DFT results

TaNi$_{2}$Bi$_{3}$O$_{9}$ in P2$_{1}$/c, no. 14 by r²SCAN+U → largest atomic moment 1.70 μB, magnetisation 0.00 T, lead of parallel spins over the best other order -35.9 meV per magnetic atom
FeNi$_{2}$O$_{4}$ in Cmmm, no. 65 by r2SCAN meta-GGA → largest atomic moment 1.79 μB, magnetisation 0.00 T, lead of parallel spins over the best other order -136 meV per magnetic atom
Ni$_{2}$Th$_{2}$Ca in P$\bar{6}$m2, no. 187 by r2SCAN meta-GGA → largest atomic moment 0.16 μB, magnetisation 0.04 T, size of the spin polarisation at Fermi level 31 %, lead of parallel spins over the best other order 38 meV per magnetic atom
tetragonal ErFe₂Ga₂C in P4/mmm by r2SCAN meta-GGA (remark: 4f moments left out) → largest atomic moment 2.00 μB, magnetisation 0.00 T, size of the spin polarisation at Fermi level 0.00 %, lead of parallel spins over the best other order -41 meV per magnetic atom
Fe4GeSe6 in P-4m2 by r2SCAN meta-GGA → largest atomic moment 3.02 μB, magnetisation 0.00 T, lead of parallel spins over the best other order -322 meV per magnetic atom
CuBa$_{2}$O$_{3}$ in P4$_{2}$/mmc, no. 131 by r²SCAN+U → largest atomic moment 0.51 μB, magnetisation 0.00 T, lead of parallel spins over the best other order -148 meV per magnetic atom
CuO in P2/m, no. 10 by r²SCAN+U → largest atomic moment 0.64 μB, magnetisation 0.00 T, lead of parallel spins over the best other order -35 meV per magnetic atom [lab value: CuO (C2/c): ordered moment = 0.65 μB (for Cu)]
CoBe$_{3}$S$_{4}$ in P3m1, no. 156 by r2SCAN meta-GGA → largest atomic moment 2.05 μB, magnetisation 0.00 T, lead of parallel spins over the best other order -202 meV per magnetic atom
Fe3Pd in Fm-3m by r2SCAN meta-GGA → largest atomic moment 3.17 μB, magnetisation 2.08 T, size of the spin polarisation at Fermi level 57 %, lead of parallel spins over the best other order 172 meV per magnetic atom
Ba3LaTi4O12 in P63/mmc by r2SCAN meta-GGA (remark: the magnetic order is undecided) → largest atomic moment 0.23 μB, magnetisation 0.04 T, size of the spin polarisation at Fermi level 62 %, lead of parallel spins over the best other order 0.0 meV per magnetic atom
YTiRuO6 in Pna21 by r2SCAN meta-GGA → largest atomic moment 1.47 μB, magnetisation 0.00 T, lead of parallel spins over the best other order -60 meV per magnetic atom
Fe$_{2}$Ca$_{2}$N$_{3}$ in C2/m, no. 12 by r2SCAN meta-GGA → largest atomic moment 2.84 μB, magnetisation 0.00 T, lead of parallel spins over the best other order -519 meV per magnetic atom